DFT results

TiFe<sub>2</sub>Pb (Fm-3m, No. 225) by DFT-LDA (remark: without LO-TO splitting) → highest-frequency Γ mode without LO–TO splitting 255 1/cm
BaZnGa<sub>3</sub> (I4mm, No. 107) by PET-OMat-S (machine-learned potential) (remark: without LO-TO splitting) → highest-frequency Γ mode without LO–TO splitting 159 1/cm
CaCu<sub>2</sub>SiS<sub>2</sub>Se<sub>2</sub> (Fmm2, No. 42) by r²SCAN (remark: without LO-TO splitting) → highest-frequency Γ mode without LO–TO splitting 502 1/cm
Ag2CdPbS2Se2 (Fmm2), +1.2% shear strain between [100] and [010] by r²SCAN (remark: without LO-TO splitting) → highest-frequency Γ mode without LO–TO splitting 267 1/cm